First-principles data

NaCuH3 in I4/mmm | r2SCAN with the coupling to phonons | linear specific heat coefficient at the r2SCAN level: 1.80 mJ/(mol K²)